Simulation summary

We ran vdW-DF-cx on ScSI (Pmmn) and found that its net magnetic moment is 0.00 μB/atom.